Calculated properties

| Compound | Space group | Method | Enthalpy of mixing ΔH$_{mix}$ from the R3 end members In$_4$Al$_2$P$_3$As$_3$ and In$_4$Al$_2$P$_3$Sb$_3$ [meV per atom] |
|---|---|---|---|
| In4Al2P3Sb2As | R3 | DFT (PBEsol) | 5.856 |